Calculated properties

Q: What does GGA-PBE give for InNaS (P4/mmm)?
A: The near-Fermi-level density of states (DOS, window half-width ≈ 0.2 eV) is 0.329 states/eV per atom, the mean Fermi speed is 6.023 10⁵ m/s, the modulus of rigidity (Hill average) is 13.40 GPa, the Hill-averaged Young's modulus is 33.45 GPa, the second-order elastic constant C11 is 36.96 GPa and the second-order elastic constant C12 is 19.12 GPa.

Q: What does optB88-vdW give for LaIrSi3 (I4mm, #107) (-1% biaxial strain in the (001) plane)?
A: The near-Fermi-level density of states (DOS, window half-width ≈ 0.2 eV) is 0.307 states/eV per atom, the energy relative to the unstrained structure is 2.611 meV/atom and the ⟨σ_∥⟩ (tension positive) is -2.256 GPa.

Task: estimate the GGA-PBE result for Co5Cu3 (P-6m2) (-1.2% biaxial strain in the (0001) plane).
Answer: near-Fermi-level density of states (DOS, window half-width ≈ 0.2 eV) 0.810 states/eV per atom, DOS spin polarization near E_F -60.11 %, largest local magnetic moment (spin contribution) 1.713 μB, energy relative to the unstrained structure 4.512 meV/atom and ⟨σ_∥⟩ (tension positive) -4.973 GPa

Task: estimate the GGA-PBEsol result for Ca2BiTaO6 (P4/mmm, #123).
Answer: near-Fermi-level density of states (DOS, window half-width ≈ 0.2 eV) 0.111 states/eV per atom

Q: What does GGA-PBE give for L10 PtPd?
A: The near-Fermi-level density of states (DOS, window half-width ≈ 0.2 eV) is 1.899 states/eV per atom and the mean Fermi speed is 3.223 10⁵ m/s.

Q: What does GGA-PBEsol give for FeNi2O3 (P-3m1) (+1.6% biaxial strain in the (10-10) plane, other dimensions held) (remark: not the ground state)?
A: The near-Fermi-level density of states (DOS, window half-width ≈ 0.2 eV) is 0.964 states/eV per atom, the DOS spin polarization near E_F is -43.94 %, the largest local magnetic moment (spin contribution) is 3.607 μB, the energy relative to the unstrained structure is 4.496 meV/atom and the ⟨σ_∥⟩ (tension positive) is 5.047 GPa.

Q: What does GGA-PBE give for PtPdSi2 (Pmn21) (-4.5% uniaxial strain along [100])?
A: The near-Fermi-level density of states (DOS, window half-width ≈ 0.2 eV) is 0.289 states/eV per atom, the energy relative to the unstrained structure is 9.058 meV/atom and the applied uniaxial stress (σ > 0 for tension) is -4.056 GPa.

Q: What does vdW-DF-cx give for ordered MoS1.5Se0.5 (P3m1, #156)?
A: The near-Fermi-level density of states (DOS, window half-width ≈ 0.2 eV) is 0.429 states/eV per atom.